Simulation summary

amorphous oxide with a metal composition of In:Ga:Zn = 5:1:3, O atom (of a hydroxyl; neighbours Zn at 1.96 Å (which has 4 O), In at 2.20 Å (6 O), In at 2.63 Å (6 O); H at 0.997 Å; 1.0 Å from the defect) at interstitial H (charge +1; as a hydroxyl; nearest metals Zn at 2.4 Å, In at 2.5 Å, In at 2.8 Å, In at 3.0 Å and In at 3.1 Å) by LAK on r2SCAN geometries (remark: such values missed their lab check; a learned potential made the glass; the sign means little, as η is near 1) => ¹⁷O QCC (C_Q) 4.83 MHz, η (EFG) 0.90
CH<sub>3</sub>CH<sub>2</sub>CH<sub>2</sub>CH<sub>3</sub>/HfSi(210) (Si termination, lattice parameters b < c < a) by rev-vdW-DF2 => ΔZPE of adsorption 0.01 eV, net charge of the adsorbed species by Bader analysis -0.07 e, work function shift on adsorption at 1 adsorbate per 1.07 nm² -0.44 eV, highest harmonic vibrational frequency of the adsorbate 3015 cm-1
aqueous cleavage of the Si-Si bond of SiH-Si across the dimer of a nine-atom cage cut from Si(100) and capped with H (a cluster model of silicon) by F⁻, explicit solvation by 3 further H2O, 1 mol dm⁻³ etchant, by an associative mechanism by LC-ωPBE-D3(BJ)/SMD//B3LYP-D4 (remark: this method missed its lab check) => Gibbs energy of activation at 25 °C taken as the largest increase from the reactants or any preceding minimum 102.4 kJ mol⁻¹, log10 of the reaction rate per bond in 1/s from the Eyring equation at 25 °C with 1 M etchant -5.1
the gas-phase dissociation MoBr2(CO)2⁺ → MoBr(CO)2⁺ + Br by ωB97M-V//ωB97X-D3(BJ) (remark: not checked against measurements; a ground state's spin is unsure) => reaction energy for dissociation at 0 K 2.83 eV